First-principles data

When trigonal LaAl₂Ge₂ in P3̄m1 is calculated with r²SCAN, the density is 5.01 g/cm³, the energy above competing phases is -34 meV/atom, the cohesive energy is 4.33 eV/atom and the states at Fermi level is 0.34 per eV per atom. When tetragonal Ge₂C in P4₂/ncm is calculated with DD-r2SCANH with spin-orbit coupling, the calculated band gap is 1.93 eV. We ran r²SCAN on monoclinic V₄WO₁₃ in Pm and found that its electronic permittivity is 5.22, its lowest optical vibration is 18 cm⁻¹, its highest vibration at Γ, with the longitudinal shift is 1088 cm⁻¹, its largest principal refractive index is 2.43 and its largest principal Born charge of V is 9.75 e. We ran r2SCAN+rVV10 on rhombohedral HfHCl in R3̄m and found that its width of the hyperbolic range of photon energy is 0.00 eV, its chroma C* is 18, its lightness L* is 70, its redness a* is -1, its yellowness b* is 18 and its share of sunlight that a flat surface absorbs is 66 %.